Simulation summary

We ran HSE06 ΔSCF on r2SCAN+rVV10 geometries on a surface Hf atom (bonded to 6 O, and to Cl of the adsorbate; 1.1 Å below the adsorbate-free surface's top heavy atom) beside intact adsorbed BCl3 on surface-hydroxylated m-HfO2(001) (7.6 OH_br/nm²) (adsorbed at a surface density of 0.95 × 10¹⁴ per cm²) (remark: its lab check passed, but had no case like this; its calibration, in a metal, may not carry over; less sure for a transition metal in a compound) and found that its Hf 4f7/2 binding energy (referenced to the vacuum level of the adsorbate-free surface, calibrated to one measured line) is 21.85 eV. We ran HSE06-D3(BJ)//r2SCAN+rVV10 with a ωB97M-V cluster correction on the etch step (*O)2SiF2 + CHF3(g) → (*O)SiF3 + *OCHF2 (CHF3 breaking the Si-O back bond; once the site has reacted with 1 HF) on a-SiO2 (4.1 F/nm²) (reacting Si: initial d(Si-F) = 1.56, 1.57 Å, d(Si-O) = 1.60, 1.60 Å, 1.60 Å bond broken, 1.45 nm² supercell) (remark: not checked against measurements; one patch of a glass that a learned potential made; one site of one small amorphous model; the surface is metastable, as it has a lower form) and found that its pre-reaction adsorption energy (negative = favorable) is -0.29 eV and its reaction energy from separated reactants to product is -0.33 eV.